First-principles data

DFT (PBEsol) gives polar orthorhombic ZrO2 (biaxial ε∥ = -1%, (001) plane) a minimum optical phonon frequency ω_min at the Γ point (imaginary modes negative) of 125.2 cm-1, a ⟨ε∞⟩ of 5.524 and a n∞ (orientational average) of 2.350. Experimentally, unstrained ZrO2 (phase not stated) has an electronic permittivity of 4.8 (from refractive index squared) and a refractive index of 2.1 (at 633 nm).